DFT results

[HSE06 on r²SCAN geometries] low-density a-InGaZnO4 model with ρ = 4.75 g·cm⁻³, O atom (neighbours Ga at 1.79 Å (which has 3 O), Zn at 1.92 Å (4 O), In at 2.15 Å (5 O); 2.66 Å from the defect) at an O vacancy (charge +1; the missing O was bonded to 1 In and 2 Ga; nearest metals Ga at 1.9 Å, In at 2.2 Å, Ga at 2.6 Å, Zn at 3.2 Å and Zn at 3.3 Å) (remark: not checked against measurements; a learned potential made the glass; this form is never the stable one in HSE06): isotropic ¹⁷O hyperfine coupling = -54.0 MHz, principal ¹⁷O hyperfine value (smallest in size) = -42.3 MHz, principal ¹⁷O hyperfine value (middle in size) = -43.0 MHz, principal ¹⁷O hyperfine value (largest in size) = -76.6 MHz